Task: estimate the PBEsol on r²SCAN geometries result for the point defect Cr(Nb) in Nb4N3 in I4/mmm, #139 (the lowest of the inequivalent sites, rich limits set by the pure elements or spontaneous vacancies, ignoring other compounds) (remark: not checked against measurements).
Answer: solution energy of Cr under Nb-rich conditions, relative to bulk Cr 1.60 eV and solution energy of Cr under N-rich conditions, relative to bulk Cr -0.44 eV

Task: estimate the PBEsol on r²SCAN geometries result for the point defect Na(Al) in AlRh in Pm-3m, #221 (rich limits set by the pure elements or spontaneous vacancies, ignoring other compounds) (remark: not checked against measurements).
Answer: solution energy of Na under Rh-rich conditions, relative to bulk Na 0.27 eV and solution energy of Na under Al-rich conditions, relative to bulk Na 2.20 eV

Q: What does r²SCAN give for the point defect Ta(Ir) in IrO2 in P4_2/mnm, #136 (remark: not checked against measurements)?
A: The Ta impurity formation energy, referenced to bulk Ta and bulk Ir is -6.34 eV.

Q: What does r²SCAN give for the point defect Re(Ti) in TiN in Fm-3m, #225 (rich limits set by the pure elements or spontaneous vacancies, ignoring other compounds) (remark: not checked against measurements)?
A: The solution energy of Re under Ti-rich conditions, relative to bulk Re is 3.94 eV and the solution energy of Re under N-rich conditions, relative to bulk Re is 1.73 eV.

Q: What does RPBE on r²SCAN geometries give for lanthanum interstitial in amorphous Ni55W45 (relaxed from the largest voids, mean over sites) (remark: not checked against measurements; a learned potential made the glass)?
A: The solution energy referenced to bulk La is 1.95 eV and the transition-state solution energy for the easiest hop, relative to bulk lanthanum is 4.12 eV.

Q: What does r²SCAN give for the point defect Cr(Al) in Al2Pt in Fm-3m, #225 (remark: not checked against measurements)?
A: The Cr impurity formation energy, referenced to bulk Cr and bulk Al is 1.52 eV.

Task: estimate the r²SCAN+rVV10 on r²SCAN geometries result for an interstitial Ga atom in a-SiO2 with an OH:Si ratio of 1:6 (charge 0, mean over cells' lowest sites) (remark: not checked against measurements; the glass is a bond-switching model).
Answer: solution energy referenced to bulk Ga 1.63 eV and solution energy (atomic Ga reference) -1.40 eV

Task: estimate the PBEsol on r²SCAN geometries result for the point defect Ge(Mo) in AlMo3 in Pm-3n, #223 (rich limits set by the pure elements or spontaneous vacancies, ignoring other compounds) (remark: not checked against measurements).
Answer: solution energy of Ge under Mo-rich conditions, relative to bulk Ge 1.47 eV and solution energy of Ge under Al-rich conditions, relative to bulk Ge 1.16 eV

Q: What does r²SCAN give for the point defect La(Si) in Ni2Si in Pnma, #62 (remark: not checked against measurements)?
A: The La impurity formation energy, referenced to bulk La and bulk Si is 3.72 eV.

Q: What does r²SCAN give for an extra K atom in amorphous Ta4N5 (relaxed from the largest voids, mean over sites) (remark: not checked against measurements; a learned potential made the glass; an estimate, as the glass settled further at some sites)?
A: The solution energy referenced to bulk K is 0.85 eV.

Task: estimate the r²SCAN result for one Cl atom captured by the Al monovacancy in AlV2C in P6_3/mmc, #194 (Cl next to 3 V, including the vacancy's formation, Cl taken from HCl with release of H2, removed Al referred to the pure element) (remark: not checked against measurements).
Answer: solution energy without ZPE correction 3.48 eV and ZPE-corrected solution energy 3.48 eV

Q: What does r²SCAN give for one S atom captured by the N monovacancy in MoN in Pnma, #62 (S next to 6 Mo and 6 N, including the vacancy's formation, S taken from H2S with release of H2, removed N referred to the pure element) (remark: not checked against measurements; the defect's cell may have distorted, which slightly raises its energy)?
A: The solution energy without ZPE correction is 2.05 eV and the ZPE-corrected solution energy is 2.00 eV.

Q: What does r²SCAN give for interstitial Nb in a-SiN:H with 20 at.% H (charge +1, Fermi level at mid-gap, mean over cells' lowest sites) (remark: not checked against measurements; the glass is a bond-switching model)?
A: The solution energy referenced to bulk Nb is 1.26 eV and the solution energy (atomic Nb reference) is -5.16 eV.

Task: estimate the HSE06 on r²SCAN geometries result for an extra Ag atom in amorphous SiOCN with 11% H (charge -1, Fermi level at mid-gap, mean over cells' lowest sites) (remark: not checked against measurements; the glass is a bond-switching model).
Answer: solution energy (atomic Ag reference) 0.12 eV

Task: estimate the PBEsol on r²SCAN geometries result for the point defect Ir(i) in TiSi in Pnma, #62 (remark: not checked against measurements).
Answer: solution energy of Ir relative to bulk Ir 3.20 eV

Task: estimate the RPBE on r²SCAN geometries result for the point defect Cd(i) in Mo2C in Pbcn, #60 (remark: not checked against measurements).
Answer: solution energy of Cd relative to bulk Cd 7.67 eV

Task: estimate the PBEsol on r²SCAN geometries result for an Ni atom dissolved interstitially in amorphous SiOCN with 11% H content (charge +2, Fermi level at mid-gap, mean over cells' lowest sites) (remark: not checked against measurements; the glass is a bond-switching model).
Answer: solution energy referenced to bulk Ni 4.90 eV and solution energy (atomic Ni reference) -0.56 eV

Task: estimate the RPBE on r²SCAN geometries result for the point defect Pt(C) in ZrC in Fm-3m, #225 (rich limits set by the pure elements or spontaneous vacancies, ignoring other compounds) (remark: not checked against measurements).
Answer: solution energy of Pt under Zr-rich conditions, relative to bulk Pt 2.36 eV and solution energy of Pt under C-rich conditions, relative to bulk Pt 3.23 eV

Q: What does r²SCAN give for one F atom captured by the Si monovacancy in NiSi2 in Fm-3m, #225 (F next to 1 Si and 1 Ni, including the vacancy's formation, F taken from F2 gas, removed Si referred to the pure element) (remark: not checked against measurements)?
A: The solution energy without ZPE correction is -1.25 eV and the ZPE-corrected solution energy is -1.22 eV.

Q: What does HSE06 on r²SCAN geometries give for an extra silver atom in organosilicate glass (SiCOH) in which every Si bears one methyl group (charge -1, Fermi level at mid-gap, mean over cells' lowest sites) (remark: not checked against measurements; the glass is a bond-switching model)?
A: The solution energy (atomic Ag reference) is 1.72 eV.

Task: estimate the RPBE on rescaled r²SCAN geometries result for one P atom captured by the Ir monovacancy in IrSi in Pnma, #62 (P next to 5 Ir, one Si atom moved from its own site to a site of Ir, including the vacancy's formation, P taken from P2 gas, removed Ir referred to the pure element) (remark: not checked against measurements).
Answer: solution energy without ZPE correction 1.20 eV and impurity solution energy after r2SCAN zero-point correction 1.24 eV

Q: What does r²SCAN give for the point defect Fe(C) in Ta2C in P-3m1, #164 (rich limits set by the pure elements or spontaneous vacancies, ignoring other compounds) (remark: not checked against measurements)?
A: The solution energy of Fe under Ta-rich conditions, relative to bulk Fe is 4.91 eV and the solution energy of Fe under C-rich conditions, relative to bulk Fe is 7.10 eV.

Q: What does r²SCAN+rVV10 on rescaled r²SCAN geometries give for the point defect S(i) in ZrSi2 in Cmcm, #63 (most stable site, S taken from S2 gas) (remark: not checked against measurements)?
A: The solution energy without ZPE correction is 2.41 eV and the impurity solution energy after r2SCAN zero-point correction is 2.43 eV.

Q: What does HSE06 on r²SCAN geometries give for interstitial Mn in a-SiN:H with 20 at.% H (charge +1, Fermi level at mid-gap, mean over cells' lowest sites) (remark: not checked against measurements; the glass is a bond-switching model; charge or spin leaves the guest in some cells; the guest binds to a flaw of the glass in some cells)?
A: The solution energy (atomic Mn reference) is -1.26 eV.

Task: estimate the optB86b-vdW on r²SCAN geometries result for the point defect Sc(Ru) in TiRu in Pm-3m, #221 (rich limits set by the pure elements or spontaneous vacancies, ignoring other compounds) (remark: not checked against measurements; may not be converged with the cell's size).
Answer: solution energy of Sc under Ru-rich conditions, relative to bulk Sc 2.48 eV and solution energy of Sc under Ti-rich conditions, relative to bulk Sc 0.95 eV

Task: estimate the PBEsol on r²SCAN geometries result for the point defect Be(Ti) in TiSi2 in Fddd, #70 (rich limits set by the pure elements or spontaneous vacancies, ignoring other compounds) (remark: not checked against measurements).
Answer: solution energy of Be under Ti-rich conditions, relative to bulk Be 3.82 eV and solution energy of Be under Si-rich conditions, relative to bulk Be 1.81 eV

Q: What does PBEsol on r²SCAN geometries give for the point defect Au(B) in TiB2 in P6/mmm, #191 (rich limits set by the pure elements or spontaneous vacancies, ignoring other compounds) (remark: not checked against measurements; may not be converged with the cell's size)?
A: The solution energy of Au under Ti-rich conditions, relative to bulk Au is 5.15 eV and the solution energy of Au under B-rich conditions, relative to bulk Au is 6.84 eV.

Task: estimate the optB86b-vdW on r²SCAN geometries result for Co on Al's site in Ru2Al3 in I4/mmm (the lowest of the inequivalent sites) (remark: not checked against measurements).
Answer: Co impurity formation energy, referenced to bulk Co and bulk Al 1.90 eV

Task: estimate the r²SCAN result for the point defect Y(Ru) in AlRu in Pm-3m, #221 (remark: not checked against measurements).
Answer: Y impurity formation energy, referenced to bulk Y and bulk Ru 1.52 eV

Q: What does rev-vdW-DF2 on r²SCAN+rVV10 geometries give for one N2 molecule in amorphous CaMgSi2O6 (at one cell's lowest site, centred 2.45 Å from the nearest atom of the undisturbed glass, closest contact N to O 2.63 Å) (remark: not checked against measurements; a learned potential made the glass)?
A: The incorporation energy E_inc (free-gas reference, negative means bound) is 0.25 eV.

Q: What does HSE06 on r²SCAN geometries give for one excess Zn atom in hydrogenated a-Si with 10% H (charge +2, Fermi level at mid-gap, mean over cells' lowest sites) (remark: not checked against measurements; a learned potential made the glass; charge or spin leaves the guest in some cells; an electronic state is unsure; the glass settled further in some cells)?
A: The solution energy (atomic Zn reference) is -0.20 eV.

Task: estimate the r²SCAN result for interstitial Fe in TaC in Fm-3m (remark: not checked against measurements).
Answer: solution energy of Fe relative to bulk Fe 5.69 eV